Within DFT (r2SCAN), Ac2AgO4 (space group No. 139) is found to have a V/N of 16.2 Å³ per atom.